{"compound": "K2Cd2OSe2", "space_group": "C2/m", "method": "r²SCAN+rVV10 shifted to the HSE06 gap", "zero-frequency electronic refractive index": 2.18, "ε∞": 4.75, "refractive index at 589 nm": 2.34, "static electronic birefringence": 0.094, "birefringence at 589 nm": 0.132, "direct absorption edge (α = 1 μm⁻¹) [eV]": 2.46}
{"compound": "RbBC4N4", "space_group": "I41/a", "method": "r²SCAN shifted to the HSE06 gap", "zero-frequency electronic refractive index": 1.55, "ε∞": 2.39, "refractive index at 589 nm": 1.56, "static electronic birefringence": 0.018, "birefringence at 589 nm": 0.019, "Abbe number Vd": 50}
{"compound": "Ra2PoBr2", "space_group": "P-3m1", "method": "r²SCAN+rVV10 shifted to the HSE06 gap", "zero-frequency electronic refractive index": 2.08, "ε∞": 4.31, "refractive index at 589 nm": 2.19, "static electronic birefringence": 0.040, "birefringence at 589 nm": 0.060, "Abbe number Vd": 12}
{"compound": "Na5Tb4Si4O16F", "space_group": "I-4", "method": "r²SCAN shifted to the HSE06 gap", "zero-frequency electronic refractive index": 1.70, "ε∞": 2.88, "refractive index at 589 nm": 1.71, "static electronic birefringence": 0.007, "birefringence at 589 nm": 0.007, "Abbe number Vd": 62}
{"compound": "YUS4", "space_group": "C2/m", "method": "r²SCAN+rVV10 shifted to the HSE06 gap", "zero-frequency electronic refractive index": 2.45, "ε∞": 6.01, "refractive index at 589 nm": 2.64, "static electronic birefringence": 0.307, "birefringence at 589 nm": 0.379, "direct absorption edge (α = 1 μm⁻¹) [eV]": 2.79}
{"compound": "Rb2FeCrSe4", "space_group": "Fddd", "method": "r²SCAN+rVV10 shifted to the HSE06 gap", "zero-frequency electronic refractive index": 2.36, "ε∞": 5.55, "refractive index at 589 nm": 2.46, "static electronic birefringence": 0.384, "birefringence at 589 nm": 1.360, "direct absorption edge (α = 1 μm⁻¹) [eV]": 1.79}
{"compound": "Y4NiMn3O12", "space_group": "P-1", "method": "r²SCAN+U shifted to the HSE06 gap", "zero-frequency electronic refractive index": 2.40, "ε∞": 5.76, "refractive index at 589 nm": 2.75, "static electronic birefringence": 0.133, "birefringence at 589 nm": 0.506, "direct absorption edge (α = 1 μm⁻¹) [eV]": 1.83}
{"compound": "Sr3CoRuO6", "space_group": "C2/c", "method": "r²SCAN+U shifted to the HSE06 gap", "zero-frequency electronic refractive index": 2.10, "ε∞": 4.41, "refractive index at 589 nm": 2.24, "static electronic birefringence": 0.141, "birefringence at 589 nm": 0.250, "direct absorption edge (α = 1 μm⁻¹) [eV]": 2.25}
{"compound": "Y2H2TeSe", "space_group": "P-3m1", "method": "r²SCAN shifted to the HSE06 gap", "zero-frequency electronic refractive index": 2.86, "ε∞": 8.19, "refractive index at 589 nm": 3.15, "static electronic birefringence": 0.062, "birefringence at 589 nm": 0.062, "direct absorption edge (α = 1 μm⁻¹) [eV]": 2.49}
{"compound": "BaMn2Sb2", "space_group": "I4/mmm", "method": "r²SCAN+rVV10 shifted to the HSE06 gap", "zero-frequency electronic refractive index": 3.57, "ε∞": 12.8, "refractive index at 589 nm": 4.13, "static electronic birefringence": 0.174, "birefringence at 589 nm": 0.891, "direct absorption edge (α = 1 μm⁻¹) [eV]": 1.09}
{"compound": "(NH4)4P2O7", "space_group": "C2/c", "method": "r²SCAN+rVV10 shifted to the HSE06 gap", "zero-frequency electronic refractive index": 1.51, "ε∞": 2.27, "refractive index at 589 nm": 1.52, "static electronic birefringence": 0.015, "birefringence at 589 nm": 0.016, "Abbe number Vd": 80, "experiment": "refractive index 1.521 (at 589 nm, greatest principal value)"}
{"compound": "Na3TiV3O8", "space_group": "C2/m", "method": "r²SCAN+U shifted to the HSE06 gap", "zero-frequency electronic refractive index": 2.01, "ε∞": 4.04, "refractive index at 589 nm": 2.10, "static electronic birefringence": 0.335, "birefringence at 589 nm": 0.456, "direct absorption edge (α = 1 μm⁻¹) [eV]": 2.87}
{"compound": "W2MoTe4Se2", "space_group": "P3m1", "method": "r²SCAN+rVV10 shifted to the HSE06 gap", "zero-frequency electronic refractive index": 3.70, "ε∞": 13.7, "refractive index at 589 nm": 4.41, "static electronic birefringence": 0.804, "birefringence at 589 nm": 1.205, "direct absorption edge (α = 1 μm⁻¹) [eV]": 1.45}
{"compound": "NaCdPSe4", "space_group": "I-4", "method": "r²SCAN+rVV10 shifted to the HSE06 gap", "zero-frequency electronic refractive index": 2.23, "ε∞": 4.98, "refractive index at 589 nm": 2.36, "static electronic birefringence": 0.144, "birefringence at 589 nm": 0.155, "Abbe number Vd": 12}
{"compound": "NiFe(PO4)2", "space_group": "R3", "method": "r²SCAN+U shifted to the HSE06 gap", "zero-frequency electronic refractive index": 2.11, "ε∞": 4.44, "refractive index at 589 nm": 1.87, "static electronic birefringence": 0.334, "birefringence at 589 nm": 0.510, "direct absorption edge (α = 1 μm⁻¹) [eV]": 1.66}
{"compound": "MnSnO(PO4)", "space_group": "P-1", "method": "r²SCAN+U shifted to the HSE06 gap", "zero-frequency electronic refractive index": 2.01, "ε∞": 4.02, "refractive index at 589 nm": 2.11, "static electronic birefringence": 0.261, "birefringence at 589 nm": 0.397, "direct absorption edge (α = 1 μm⁻¹) [eV]": 2.68}
{"compound": "Cu4W3MoO16", "space_group": "P1", "method": "r²SCAN shifted to the HSE06 gap", "zero-frequency electronic refractive index": 2.29, "ε∞": 5.25, "refractive index at 589 nm": 2.38, "static electronic birefringence": 0.302, "birefringence at 589 nm": 0.368, "Abbe number Vd": 18}
{"compound": "CsNa2VSe4", "space_group": "I-42m", "method": "r²SCAN+rVV10 shifted to the HSE06 gap", "zero-frequency electronic refractive index": 2.29, "ε∞": 5.25, "refractive index at 589 nm": 2.81, "static electronic birefringence": 0.000, "birefringence at 589 nm": 0.089, "direct absorption edge (α = 1 μm⁻¹) [eV]": 1.98}
{"compound": "CaTi2F10", "space_group": "C2", "method": "r²SCAN shifted to the HSE06 gap", "zero-frequency electronic refractive index": 1.50, "ε∞": 2.24, "refractive index at 589 nm": 1.51, "static electronic birefringence": 0.112, "birefringence at 589 nm": 0.120, "Abbe number Vd": 46}
{"compound": "Na2MgZn2Se4", "space_group": "C2/m", "method": "r²SCAN shifted to the HSE06 gap", "zero-frequency electronic refractive index": 2.31, "ε∞": 5.34, "refractive index at 589 nm": 2.45, "static electronic birefringence": 0.072, "birefringence at 589 nm": 0.100, "direct absorption edge (α = 1 μm⁻¹) [eV]": 2.73}
{"compound": "Li2Mg3H8", "space_group": "Cmce", "method": "r²SCAN shifted to the HSE06 gap", "zero-frequency electronic refractive index": 1.77, "ε∞": 3.12, "refractive index at 589 nm": 1.81, "static electronic birefringence": 0.014, "birefringence at 589 nm": 0.016, "Abbe number Vd": 24}
{"compound": "LaVO4", "space_group": "I41/a", "method": "r²SCAN shifted to the HSE06 gap", "zero-frequency electronic refractive index": 2.12, "ε∞": 4.49, "refractive index at 589 nm": 2.18, "static electronic birefringence": 0.067, "birefringence at 589 nm": 0.075, "Abbe number Vd": 26}
{"compound": "(NH4)2Mn(SO4)F3", "space_group": "P21/c", "method": "r²SCAN+U+rVV10 shifted to the HSE06 gap", "zero-frequency electronic refractive index": 1.54, "ε∞": 2.37, "refractive index at 589 nm": 1.56, "static electronic birefringence": 0.056, "birefringence at 589 nm": 0.059, "Abbe number Vd": 52}
{"compound": "Rb5SiAs3", "space_group": "Pnma", "method": "r²SCAN+rVV10 shifted to the HSE06 gap", "zero-frequency electronic refractive index": 2.45, "ε∞": 6.03, "refractive index at 589 nm": 2.97, "static electronic birefringence": 0.481, "birefringence at 589 nm": 1.121, "direct absorption edge (α = 1 μm⁻¹) [eV]": 1.54}
{"compound": "Ac(OH)2I", "space_group": "P21/m", "method": "r²SCAN shifted to the HSE06 gap + spin-orbit coupling", "zero-frequency electronic refractive index": 1.97, "ε∞": 3.89, "refractive index at 589 nm": 2.02, "static electronic birefringence": 0.047, "birefringence at 589 nm": 0.048, "Abbe number Vd": 31}
{"compound": "Tl2CeCu2S4", "space_group": "C2/m", "method": "r²SCAN shifted to the HSE06 gap", "zero-frequency electronic refractive index": 2.89, "ε∞": 8.33, "refractive index at 589 nm": 3.42, "static electronic birefringence": 0.355, "birefringence at 589 nm": 0.408, "direct absorption edge (α = 1 μm⁻¹) [eV]": 1.61}
{"compound": "HgS", "space_group": "Pmn21", "method": "r²SCAN+rVV10 shifted to the HSE06 gap", "zero-frequency electronic refractive index": 2.92, "ε∞": 8.50, "refractive index at 589 nm": 3.34, "static electronic birefringence": 0.258, "birefringence at 589 nm": 0.459, "direct absorption edge (α = 1 μm⁻¹) [eV]": 1.50, "experiment": "HgS (P3121): refractive index 3.058 (at 589 nm, average of principal indices); HgS (cinnabar, P3121): size of the birefringence 0.351 (single crystal, at 589 nm); HgS (β, cubic, F-43m): electronic permittivity 11.3"}
{"compound": "KIn2GaBr4", "space_group": "P2/m", "method": "r²SCAN+rVV10 shifted to the HSE06 gap", "zero-frequency electronic refractive index": 2.22, "ε∞": 4.91, "refractive index at 589 nm": 2.45, "static electronic birefringence": 0.018, "birefringence at 589 nm": 0.057, "direct absorption edge (α = 1 μm⁻¹) [eV]": 2.21}
{"compound": "La3FeGaS7", "space_group": "P63", "method": "r²SCAN shifted to the HSE06 gap", "zero-frequency electronic refractive index": 2.37, "ε∞": 5.61, "refractive index at 589 nm": 2.46, "static electronic birefringence": 0.017, "birefringence at 589 nm": 0.021, "Abbe number Vd": 20}
{"compound": "In3AlSb4", "space_group": "I-42m", "method": "r²SCAN+rVV10 shifted to the HSE06 gap", "zero-frequency electronic refractive index": 3.54, "ε∞": 12.5, "refractive index at 589 nm": 5.02, "static electronic birefringence": 0.017, "birefringence at 589 nm": 0.080, "direct absorption edge (α = 1 μm⁻¹) [eV]": 0.92}
{"compound": "C36H34N2", "space_group": "P-1", "method": "r²SCAN+rVV10 shifted to the HSE06 gap", "zero-frequency electronic refractive index": 1.88, "ε∞": 3.53, "refractive index at 589 nm": 2.02, "static electronic birefringence": 0.453, "birefringence at 589 nm": 0.700, "direct absorption edge (α = 1 μm⁻¹) [eV]": 2.91}
{"compound": "Li6BiSb", "space_group": "R-3m", "method": "r²SCAN shifted to the HSE06 gap", "zero-frequency electronic refractive index": 3.12, "ε∞": 9.72, "refractive index at 589 nm": 3.74, "static electronic birefringence": 0.002, "birefringence at 589 nm": 0.028, "direct absorption edge (α = 1 μm⁻¹) [eV]": 2.21}